DFT results

r2SCAN+rVV10 predicts that the band of the symmetric C-H stretch of CH3 bonded to Si (3 modes per cell) at the reacting site after the step O-H* + SiMe3Cl → O-SiMe3* + HCl on HfO2(-111) (monoclinic, hydroxylated, terminal OH 2.3/nm², bridging OH 2.3/nm²) (A_cell = 1.3 nm²) (remark: such values missed their lab check in r2SCAN+rVV10; the product may have lower forms) has an ω_harm (intensity-weighted mean) of 2994 cm⁻¹, an anharmonicity-corrected wavenumber (Morse model) of 2867 cm⁻¹ and an ω_harm (D in place of H) of 2152 cm⁻¹.
r2SCAN+rVV10 predicts that the band of the bend of OH bonded to Si (the lower in wavenumber of 2 such; one mode per cell) at the reacting site before the step O-Hf(C5H5)(NMe2)2* → O-HfH(C5H5)(NMe2)* + MeN=CH2 (earlier: HfCp(NMe2)3 binds at O-H and loses NMe2 as HNMe2) on α-cristobalite SiO2(101) with 4.9 single silanols per nm² (1.6 nm² cell) (remark: such values missed their lab check in r2SCAN+rVV10) has a band position (harmonic approximation) of 1032 cm⁻¹ and an ω_harm (D in place of H) of 786 cm⁻¹.
rev-vdW-DF2 predicts that the band of the Ge-Si stretch of SiH2 bonded to Cl and Ge (mixed with the motion of the slab's own bonds; one mode per cell) at the reacting site after the step SiH2Cl2(g) → SiH2Cl* + Cl* (at two bonded surface atoms (bare Ge and bare Ge)) on otherwise hydrogen-terminated Si(110) surface (A_cell = 1.3 nm²) (remark: the product may have lower forms; less sure, as it couples to atoms that were held) has a band position (harmonic approximation) of 324 cm⁻¹.
ωB97X-D3(BJ) predicts that gaseous SiClI2⁺ (singlet, cation of: chlorodiiodosilyl radical) has a harmonic frequency ω_1 (of 6 modes, lowest first) of 92 cm⁻¹, a harmonic frequency ω_2 (of 6 modes, lowest first) of 134 cm⁻¹, a harmonic frequency ω_3 (of 6 modes, lowest first) of 193 cm⁻¹, a harmonic frequency ω_4 (of 6 modes, lowest first) of 271 cm⁻¹, a harmonic frequency ω_5 (of 6 modes, lowest first) of 558 cm⁻¹ and a harmonic frequency ω_6 (of 6 modes, lowest first) of 690 cm⁻¹.
rev-vdW-DF2 gives the band of the bend of OH bonded to three Mg (6 modes per cell) at the reacting site after the step O-H* + MoO2Cl2 → O-MoO2Cl* + HCl on hydroxylated MgO(111), with 13.1 bridging OH per nm² (A_cell = 0.9 nm²) (remark: such values missed their lab check in r2SCAN+rVV10; the product may have lower forms; less sure, as it couples to atoms that were held) an ω_harm (intensity-weighted mean) of 688 cm⁻¹.
PBEsol gives the band of the antisymmetric C-H stretch of CH3 bonded to O (2 modes per cell) at the reacting site before the step OMe* + H* → MeOH (earlier: MeOH dissociates at a bond to H) on bare Ru(0001) (1.0 nm² cell) (remark: such values missed their lab check in r2SCAN+rVV10) an ω_harm (intensity-weighted mean) of 3030 cm⁻¹.
RPBE at r2SCAN's lattice gives C on O's site in rutile SnO2 (space group P42/mnm) (charge +2, C1 symmetry, local vibrational mode: the 2nd highest of 3, mainly a stretch of O-C) (remark: its lab check passed, but had no case like this) a harmonic wavenumber ν̃ of 1235 cm⁻¹.
r2SCAN+rVV10 gives the band of the bend of NH bonded to Mo and N (the lower in wavenumber of 2 such; one mode per cell) at the reacting site after the step N-MoF5* + N2H4 → N-MoF4(NHNH2)* + HF (earlier: MoF6 binds at N-H and loses F as HF; one surface proton had also moved) on β-Si3N4(0001) (NH2: 6.0 nm⁻², NH: 6.0 nm⁻²) (A_cell = 1.5 nm²) (remark: such values missed their lab check in r2SCAN+rVV10; the product may have lower forms; less sure, as it couples to atoms that were held) a band position (harmonic approximation) of 688 cm⁻¹.
PBEsol gives the band of the twist of SiH2 bonded to C and Ge (mixed with the rock of CH3 bonded to Si; one mode per cell) at the reacting site after the step SiH3CH3(g) → SiH2CH3* + H* (at two bonded surface atoms (bare Ge and bare Ge)) on otherwise hydrogen-terminated Ge(110) surface (A_cell = 1.4 nm²) (remark: the product may have lower forms) a band position (harmonic approximation) of 569 cm⁻¹.
RPBE at r2SCAN's lattice predicts that an O vacancy adjacent to a Si-for-Ga substitution in ZnGaInO4 (space group P2/m, No. 10) (Ga and Zn ordered in rows, charge +1, C1 but nearly Cs symmetry, local vibrational mode: the 3rd highest of 4) (remark: its lab check passed, but had no case like this) has a harmonic wavenumber ν̃ of 862 cm⁻¹.